DFT results

Within r2SCAN+rVV10, monoclinic AsCd2P3Si2(101) surface in #5 is found to have an ionization potential (IP) of 5.5 eV.

GaInO3 II(10-10) surface was studied in DFT (r2SCAN), where its ionization potential (IP) equals 6.2 eV.

monoclinic Ca2GaNSn(012) surface in #11 was studied in DFT (r2SCAN), where its ionization potential (IP) equals 3.5 eV.

caesium silver antimony chloride double perovskite(111) surface in #225 was studied in r2SCAN+rVV10, where its ionization potential (IP) equals 5.2 eV.

trigonal yttrium oxyselenide(01-11) surface in #164 was studied in DFT (r2SCAN), where its ionization potential (IP) equals 4.9 eV.

Within DFT (r2SCAN), trigonal MgSSeZn(11-20) surface in #156 is found to have an ionization potential (IP) of 6.2 eV.

monoclinic KMgSbTe3(10-1) surface in #11 was studied in r2SCAN+rVV10, where its ionization potential (IP) equals 3.6 eV.

Within DFT (r2SCAN), monoclinic GeIn2N4Zn(010) surface in #7 is found to have an ionization potential (IP) of 5.3 eV.

Within DFT (r2SCAN), orthorhombic calcium yttrium aluminate(010) surface in #63 is found to have an ionization potential (IP) of 5.0 eV.

Within DFT (r2SCAN), monoclinic DyNaO2(001) surface in #15 (remark: 4f levels left out) is found to have an ionization potential (IP) of 4.4 eV.

The (011) surface of Rb2Te3 in Pnma was studied in r2SCAN+rVV10, where its ionization potential (IP) equals 3.7 eV.

rhombohedral Cs4H6Sr(11-20) surface in #167 was studied in DFT (r2SCAN), where its ionization potential (IP) equals 3.7 eV.